| Crystal | Functional | Volume [Å³ per atom] |
|---|---|---|
| perovskite lanthanum lutetium oxide | DFT-PBE | 15.0 |